AlHfNbO6 (P42nm), neutral Nb vacancy, 36-atom cell
functional: DFT-LDA
net spin magnetic moment per cell: 5 Bohr magnetons
maximum local spin moment: 1.041 Bohr magnetons

Mn3Fe2Ge3 (P63/mcm)
functional: rMS-RPBEl
average DOS within approximately ±0.4 eV of the Fermi level: 0.523 states/eV per atom
DOS spin polarization near EF: -37.38 %
maximum local spin moment: 3.223 Bohr magnetons

Mg-Hf-Pd compound MgHf3Pd4 (P4/mmm), neutral N interstitial (N_i), 32-atom host supercell
functional: r2SCAN+rVV10
average DOS within approximately ±0.4 eV of the Fermi level: 0.672 states/eV per atom

BaSI (C2/m)
functional: GGA-PBEsol
lowest Γ-point phonon frequency excluding acoustic modes (imaginary reported as negative): 46.23 1/cm

SrCa2Zn3 (P4/mmm)
functional: r2SCAN+rVV10
E_form: -0.19 eV atom⁻¹

Cd4Mg2Se5Te (P3m1), Zn on the Mg site (Zn_Mg) (next to 3 Se and 1 Te), 1 out of 8
functional: PET-MAD-S 1.6 (machine-learned potential)
substitution energy: 1.38 eV

Al2InP2As (100) surface (I-4m2), 6.0 Å thick film
functional: HSE
surface energy: 0.88 J m⁻²

wolframite-type MoNiO4, Lu on the Mo site (Lu_Mo), 1 out of 8
functional: GGA-PBEsol
remark: not the ground state
net spin magnetic moment per cell: 12.92 Bohr magnetons
maximum local spin moment: 1.406 Bohr magnetons

Ge2SbS3 (P21/m)
functional: rVV10
average DOS within approximately ±0.4 eV of the Fermi level: 0.216 states/eV per atom
G_VRH: 12.08 GPa
polycrystalline Young's modulus (Hill): 30.92 GPa
VRH Poisson's ratio: 0.280

1T-VS2, Fe on the vanadium site (Fe_V), 25% Fe doping
functional: PBEsol+SOC
average DOS within approximately ±0.4 eV of the Fermi level: 0.507 states/eV per atom
net spin magnetic moment per cell: 0.015 Bohr magnetons
maximum local spin moment: 0.007 Bohr magnetons

Ti-Ru-Ir-Al compound TiRuIrAl (F-43m)
functional: HSE12s
calculated band gap: 1.02 eV

BaWO4 (barium tungsten oxide) (P21/m), (001)-oriented surface, 21.8 Å thick film
functional: SOGGA
remark: doubtful: the result may owe much to the strain of another method's geometry
ionisation energy: 5.79 eV

CoPtNi2Al4 (P4mm)
functional: PET-OMat-S (machine-learned potential)
B0: 167 GPa

Hf-Rh-Pt-Zn compound HfRhPtZn (I-4m2)
functional: GGA-PBEsol
average DOS within approximately ±0.4 eV of the Fermi level: 0.298 states/eV per atom

Zn2Be2TeS3 (Cm)
functional: GGA-PBEsol
mean interatomic distance between tellurium and its 4 nearest neighbouring atoms: 2.478 angstrom
mean interatomic distance between sulfur and its 4 nearest neighbouring atoms: 2.252 angstrom

Hf-Cr-Mn compound Hf2CrMn3 (R-3m), neutral vacancy on the Mn sublattice (V_Mn), 24-atom host supercell
functional: GGA-PBEsol
average displacement of first-nearest-neighbor atoms away from the defect site: -0.020 angstrom
max. displacement of host atoms: 0.061 angstrom

ZnMnHg4Mg2Te8 (I-42m)
functional: MACE-MPA-0 (machine-learned potential)
G_VRH: 14.15 GPa
polycrystalline Young's modulus (Hill): 37.61 GPa
ω_max(Γ) of the simulation cell: 235.8 1/cm
excess enthalpy over a mechanical mixture of P-4m2 MgHg2ZnTe4 and P-4m2 MgHg2MnTe4: -2.033 meV/atom
VRH Poisson's ratio: 0.329
polycrystalline longitudinal sound velocity: 3.065 km/s

Ti-Bi compound TiBi4 (C2/c)
functional: HISS
average DOS within approximately ±0.2 eV of the Fermi level: 0.466 states/eV per atom

Ga7InTe3Se5 (P3m1)
functional: rev-vdW-DF2
calculated energy gap between occupied and unoccupied states: 0.098 eV

KBO2 (R-3c)
functional: r2SCAN+D4
calculated largest Eg near the Fermi energy: 4.862 eV
calculated energy gap between occupied and unoccupied states: 4.862 eV

Al2Ga2InB3P8 (P2)
functional: MS2
excess enthalpy over a mechanical mixture of P222 Ga3Al2B3P8 and P222 In3Al2B3P8: 4.979 meV/atom

MgPtO3 (R3c)
functional: BEEF-vdW
harmonic mean of the directional hole effective masses: 1.769 m_0

Zr-Fe-Au compound Zr3Fe2Au (P4/mmm), (101)-oriented surface, 8.9 Å thick film
functional: GGA-PBEsol
average nearest-neighbor distance: 2.605 angstrom
separation of the film's two opposite outermost atomic planes: 7.256 angstrom
shortest interatomic contact: 2.424 angstrom

Rb2AuCl (rubidium gold chloride) (R-3m)
functional: r2SCAN+D3(BJ)
calculated band gap: 3.06 eV

SnSi5C6 (R3)
functional: optB88-vdW
calculated largest Eg near the Fermi energy: 2.523 eV
calculated energy gap between occupied and unoccupied states: 2.523 eV

Hf-In compound Hf5In3 (P4/mmm), (110)-oriented surface, 6.5 Å thick film
functional: MACE-MPA-0 (machine-learned potential)
surface energy: 1.44 J m⁻²

Sn3GeSi2N8 (R3m), C on the N site (C_N) (next to 2 Si and 2 Sn), 1 out of 16
functional: PET-OMAD-S (machine-learned potential)
substitution energy: 3.07 eV

Au-Ag-Sn compound Au2AgSn (P4/mmm), Pt on the Ag site (Pt_Ag), 1 out of 8
functional: HSEsol
average DOS within approximately ±0.4 eV of the Fermi level: 0.248 states/eV per atom

CsNaPbF6 (cesium sodium lead fluoride) (P312), In on the Pb site (In_Pb), 16.7% In doping
functional: GGA-PBEsol
calculated largest Eg near the Fermi energy: 3.642 eV
calculated energy gap between occupied and unoccupied states: 0.000 eV

In5Ga2P7 (indium gallium phosphide) (R3m), Sn on the Ga site (Sn_Ga) (site 1 of 2), 1 out of 6
functional: vdW-DF2
remark: doubtful
net spin magnetic moment per cell: 0.376 Bohr magnetons
maximum local spin moment: 0.060 Bohr magnetons

Fe-Pt-Ni compound FePt2Ni8 (C2/m), (100)-oriented surface, 18.5 Å thick film
functional: r²SCAN
work function: 4.81 eV

In2Al2NAs3 (Amm2)
functional: r2SCAN+SOC
average DOS within approximately ±0.4 eV of the Fermi level: 0.149 states/eV per atom